Computed values

| compound | space group | case | method | remark | result |
|---|---|---|---|---|---|
| otherwise hydrogen-terminated Si(110) surface | - | band of the scissor of AsH2 bonded to Ge (one mode per cell) at the reacting site after the step AsH3(g) → AsH2* + H* (at two bonded surface atoms (bare Ge and bare Ge)), 1.3 nm² surface cell | rev-vdW-DF2 | not checked against measurements; the product may have lower forms | infrared intensity (per cell, field normal to the surface) 0.0 km/mol |
| polar orthorhombic Hf0.5Zr0.5O2(111) thin film (space group Pca2_1) with iridium (111) top and bottom electrodes shorted together | - | 6 cation planes thick, ordered alloy, fcc Ir strained to fit the film, abrupt single-domain model, polarization counted from cubic fluorite, with 1 O added for each outermost cation at its top interface, polarized toward the top interface | PBEsol with a finer k-mesh on r2SCAN+rVV10 geometries | the same calculation in HSE06 missed its lab check | electron barrier (interface that the polarization points away from) 1.91 eV; electron barrier (interface that the polarization points toward) 2.74 eV; hole barrier (interface that the polarization points away from) 2.11 eV; hole barrier (interface that the polarization points toward) 1.28 eV |
| reaction MoO2Cl2(g) + 10 SiH2Cl2(g) → MoSi2(s) + 5 SiHCl3(g) + SiCl2(g) + 2 SiO(g) + 5 H2(g) + 5 HCl(g) | - | - | ωB97M-V with measured sublimation enthalpies and rev-vdW-DF2's formation energy of the solid | this method missed its lab check | reaction enthalpy at 298 K 3.27 eV |
| Co | P63/mmc | randomly placed interstitial B atoms, 3.1 per 100 lattice sites, begun with parallel moments, atoms at rest, averaged over directions | r2SCAN + Kubo-Greenwood on PBEsol geometries | not checked against measurements; functionals differ widely on it; this functional tends to overestimate metals' moments | residual resistivity of one spin channel alone (spin parallel to the starting moments) 20 μΩ cm; residual resistivity of one spin channel alone (spin antiparallel to the starting moments) 59 μΩ cm |
| the gas-phase ligand exchange MoH2(EtCp)2 + Al(CH3)3 → MoH(EtCp)2(CH3) + AlH(CH3)2 | - | - | ωB97X-D3(BJ) | - | activation entropy at 298 K and 1 bar (from separated reactants, singlet path) -197.8 J/(mol K); zero-point contribution to the activation enthalpy (from separated reactants, singlet path) 4.4 kJ/mol |
| A-La2O3 | - | La-site Al paired with O-site N, charge -1, at a 4-fold site of O, C1 but nearly Cs symmetry, local vibrational mode: the highest of 4, shared by the defect's Al and N | r2SCAN | its lab check passed, but had no case like this | isotope shift of the harmonic wavenumber (¹⁵N in place of ¹⁴N at the defect's N) -16.7 cm-1; isotope shift of the harmonic wavenumber (¹⁸O in place of ¹⁶O at an O 1.84 Å from the defect's Al) -1.0 cm-1 |
| NbSi2 | P6222 | Hf on Nb's site, rich limits set by the pure elements or spontaneous vacancies, ignoring other compounds | r2SCAN | not checked against measurements | solution energy (Nb-rich, Hf from bulk Hf) 0.21 eV; solution energy (Si-rich, Hf from bulk Hf) -1.39 eV |
| hydrogenated amorphous silicon-carbon alloy (a-SiC:H) with 42 at.% H (model composition Si40C44H60) | - | reaction Si-C + HCl → Si-Cl + H-C of one molecule with one Si-C bond, at the bond with the lowest TS energy found | r2SCAN+rVV10 | barely checked against measurements; the glass is a bond-switching model; probably about 0.2 eV too low, to judge by coupled cluster on molecules; the molecule may have easier ways to react | activation barrier (from the molecule's lowest state beside the bond) 0.66 eV |
| amorphous In-Ga-Zn-O (In:Ga:Zn = 3:1:1) | - | O atom (neighbours Ga at 2.08 Å (which has 4 O), In at 2.09 Å (5 O), In at 2.19 Å (6 O), In at 2.31 Å (6 O); 2.68 Å from the defect) at an O vacancy holding one H (charge +1; as H on metal; the missing O was bonded to 2 In and 1 Ga; nearest metals Ga at 1.8 Å, In at 2.1 Å, In at 2.6 Å, In at 3.2 Å and In at 3.7 Å) | r2SCAN ΔSCF | not checked against measurements; a learned potential made the glass; without the cell's charged background, about 0.2 eV higher per unit of positive charge | core-level O 1s binding-energy shift (relative to its element's mean in the defect-free film) 0.22 eV |
| aqueous-phase scission of the germanium–oxygen bond in GeCl(OH)2-OGeH3 (a molecular model for GeO2) by H3PO4 | - | with 3 extra explicit water molecules and 1 M etchant, via an associative route | ωB97M-V/SMD//B3LYP-D4 | this method missed its lab check; the change with temperature is unreliable | Gibbs energy barrier at 80 °C (largest rise from the reactants or any minimum reached first) 41.1 kJ/mol; log10 of the Eyring rate per bond in s⁻¹ (80 °C, 1 mol/L of etchant) 6.8; Gibbs energy barrier at 160 °C (largest rise from the reactants or any minimum reached first) 58.7 kJ/mol; log10 of the Eyring rate per bond in s⁻¹ (160 °C, 1 mol/L of etchant) 5.9 |
| zinc-blende GaAs | F-43m | interstitial Zn, charge +1, 1 unpaired electron, no free-carrier scattering, 1e20 defects/cm³ | HSE06 (partly with r2SCAN force constants) + T-matrix and Boltzmann transport | the same calculation in r2SCAN missed its lab check on dopants that give free carriers; the defect's scattering is probably a little low; leaves out scattering by the defect's spin or reorientation; from a small supercell, whose images affect the defect strongly | mean phonon-defect scattering rate from the force-constant change alone (0.5 THz) 0.014 ns⁻¹; mean phonon-defect scattering rate from the force-constant change alone (1 THz) 0.24 ns⁻¹; mean phonon-defect scattering rate from the force-constant change alone (1.5 THz) 2.3 ns⁻¹; mean phonon-defect scattering rate from the force-constant change alone (2 THz) 29 ns⁻¹; mean phonon-defect scattering rate from the force-constant change alone (3 THz) 30 ns⁻¹; mean phonon-defect scattering rate from the force-constant change alone (4 THz) 54 ns⁻¹ |
| monoclinic HfO2 | P21/c | W on Hf's site next to a vacancy of Hf, net spin 0 μB at charge 0 and 1 μB at charge -1 | DD-r2SCAN | one charge is never the lowest (negative U); the carrier changes its orbital on the way; one vibration describes it poorly; the host also self-traps holes; from an extrapolated curve; such barriers missed their lab check, and real ones can be far lower | Marcus capture barrier (hole capture at charge -1) 0.17 eV |